Computed values

## α-cristobalite SiO₂ (101) with silanol number α_OH = 4.9 nm⁻² (single silanols), Sb atom (in C2H6NSb; bonded to N, and to O of the surface) of the adsorbed product of the step O-Sb(NMe2)2* + H → O-Sb(NMe2)* + HNMe2 (earlier: Sb(NMe2)3 binds at O-H and loses NMe2 as HNMe2), adsorbed at an areal density of 0.61/nm²
r²SCAN ΔSCF on r²SCAN+rVV10 geometries results
remark: not checked against measurements; the product may have lower forms; less sure, as electrons probably drifted into a level that the hole pulls down; about the mean of a spin-split line
core-level Sb 3d5/2 binding-energy shift (relative to Sb bonded to 3 N in gaseous Sb(NMe2)3): 0.37 eV
final-state (screening) part of the Sb 3d5/2 shift (relative to Sb bonded to 3 N in gaseous Sb(NMe2)3): -0.46 eV